Calculated properties

r2SCAN gives Y3Pd5Cu2 (P4/mbm, No. 127) a resistivity times mean free path along worst axis of 29.5 ×10⁻¹⁶ Ω m².

r2SCAN gives Ba2Pd2Pt (Immm, No. 71) a resistivity times mean free path along worst axis of 94.4 ×10⁻¹⁶ Ω m².

r2SCAN gives Re2P (Pnma, No. 62) a resistivity times mean free path along worst axis of 16.5 ×10⁻¹⁶ Ω m².

r²SCAN+rVV10 gives La5PS4 (I4/mmm) a resistivity times mean free path along worst axis of 19.1 ×10⁻¹⁶ Ω m².